| compound | symmetry | theory | density of states within about 0.2 eV of the Fermi level [states/eV per atom] |
|---|---|---|---|
| MnOs₄V₅ | P4/mmm, tetragonal | WC | 1.174 |